Simulation summary

Within r2SCAN+SOC, In2S3 (space group Cmc21) is found to have an E_g (r2SCAN+SOC) of 1.75 eV. Experiment gives In2S3 (β, I41/amd) a band gap of 2.0 eV (direct).

Within DFT-r2SCAN, MgPt2Zn5 (space group Immm) is found to have a ρλ product along the least favorable axis of 17.4 ×10⁻¹⁶ Ω m².

Within DFT-r2SCAN, Zn3Pt2Sr2 (space group No. 12) is found to have a plasma frequency ω_p of 4.16 eV, an rms electron group velocity at E_F of 6.02 ×10⁵ m/s, a product of electrical resistivity ρ and carrier mean free path λ of 18.1 ×10⁻¹⁶ Ω m², a minimum plasma frequency of 3.21 eV, a maximum plasma energy ħω_p of 4.69 eV and a resistivity–mean free path product along the best axis of 15.5 ×10⁻¹⁶ Ω m².

Pb2VO9P2 (space group No. 14) was studied in r2SCAN+U, where its Pb 6s orbital occupancy per atom equals 1.9, its VBM-referenced center of mass of the occupied Pb 6s partial DOS equals -6.11 eV, its Pb 6p orbital occupancy per atom equals 0.8, its VBM-referenced center of mass of the occupied Pb 6p partial DOS equals -4.44 eV, its V 3d orbital occupancy per atom equals 3.0 and its VBM-referenced center of mass of the occupied V 3d partial DOS equals -3.30 eV.

Within DFT-r2SCAN, Zn2Al5 (space group C2/c) is found to have a L* value of 95, an a* coordinate in CIELAB color space of 0.00, a CIELAB b* of -1 and a chroma C* of 1.

Zn2AuZr (space group No. 63) was studied in DFT-r2SCAN, where its imaginary part of the interband dielectric function at 3 eV equals 13 and its imaginary part of the interband dielectric function at 5 eV equals 11.

Within DFT-r2SCAN, Zn5FeHf6 (space group No. 71) is found to have a N(E_F) including spin-orbit coupling of 0.50 per eV per atom and a binding energy per atom relative to free atoms (SOC included) of 4.22 eV/atom.

Within r2SCAN+SOC, CsLiZnTe2 (space group I-4m2) is found to have an E_g (r2SCAN+SOC) of 1.84 eV.

Within DFT-HSE06, PtY4Se3 (space group No. 139) is found to have a maximum absolute local magnetic moment on Y (atomic-sphere integration) of 0.15 μ_B.

Within r2SCAN+U+rVV10, C6H18N2O10Te2V2 (space group No. 14) is found to have a valence-band density-of-states effective mass of 5.2 m_e, an effective valence band density of states (300 K) of 3e+20 cm^-3 and an energy spacing of the two uppermost valence bands of 0.00 eV.

Cd3TlO4 (space group No. 31) was studied in DFT-r2SCAN, where its principal component of the electric field gradient at the thallium site equals 2.70 ×10²¹ V/m² and its electric field gradient asymmetry η at the thallium nucleus equals 0.06.

Within DFT-r2SCAN, SnIn6Zn (space group No. 12) is found to have an average volume per atom of 25.5 Å³/atom.

Within DFT-HSE06, C7H8N2O8 (space group No. 2) is found to have a calculated minimum vertical gap between the valence and conduction bands of 4.03 eV and a calculated E_g (with SOC) of 4.02 eV.

ZrGa2BaCl8 (space group No. 10) was studied in r2SCAN+rVV10, where its calculated bandgap equals 2.27 eV.

InIrSb (space group No. 216) was studied in DFT-r2SCAN, where its imaginary part of the interband dielectric function at 3 eV equals 9.9 and its imaginary part of the interband dielectric function at 5 eV equals 8.3.

Within DFT-r2SCAN, ZnAgBaF7 (space group No. 14) is found to have a density of states effective mass for electrons of 14 m_e, a CB effective density of states at 300 K of 1.3e+21 cm^-3, an energy offset of the next same-spin conduction band of 0.00 eV, an effective mass of holes of 16 m_e, a valence-band density-of-states effective mass of 14 m_e and an effective valence band density of states (300 K) of 1.3e+21 cm^-3.

Within DFT-HSE06, Fe2MgAsO4 (space group No. 15) is found to have a maximum absolute local magnetic moment on Fe (atomic-sphere integration) of 3.37 μ_B.

Within r2SCAN+U+rVV10 shifted to the HSE06 gap, RbCuMnCl5 (space group C2/c) is found to have a refractive index at 589 nm at 50° to the c axis of 0.94, a principal refractive index at 589 nm (30° from a) of 1.58 and a b-axis refractive index at 589 nm of 2.22.

RuY2La2 (space group No. 12) was studied in DFT-r2SCAN, where its formation energy from the elements equals -0.17 eV/atom.

InZnAuPd (space group No. 216) was studied in DFT-r2SCAN, where its L* value equals 73, its a* coordinate in CIELAB color space equals 7, its CIELAB b* equals -2 and its chroma C* equals 7.

Within r2SCAN+rVV10, PbB2Cl8 (space group No. 15) is found to have a calculated bandgap of 4.55 eV.

C10H12AgN3O6 (space group P-1) was studied in r2SCAN+rVV10, where its N 2p orbital occupancy per atom equals 3.0, its VBM-referenced center of mass of the occupied N 2p partial DOS equals -6.04 eV, its H 1s orbital occupancy per atom equals 0.6 and its VBM-referenced center of mass of the occupied H 1s partial DOS equals -6.92 eV.

Within r2SCAN+rVV10, InLaSb2 (space group No. 123) is found to have a La 5d projected DOS at the Fermi level (states/eV per La atom) of 0.39, a La 4f projected DOS at the Fermi level (states/eV per La atom) of 0.18, an In 5s projected DOS at the Fermi level (states/eV per In atom) of 0.13, an In 5p projected DOS at the Fermi level (states/eV per In atom) of 0.26, a Sb 5s projected DOS at the Fermi level (states/eV per Sb atom) of 0.029 and a Sb 5p projected DOS at the Fermi level (states/eV per Sb atom) of 0.47.

Pb6AmF15 (space group R3m) was studied in DFT-r2SCAN, where its Am 5f orbital occupancy per atom equals 6.1, its VBM-referenced center of mass of the occupied Am 5f partial DOS equals -0.60 eV, its F 2p orbital occupancy per atom equals 5.6 and its VBM-referenced center of mass of the occupied F 2p partial DOS equals -4.28 eV.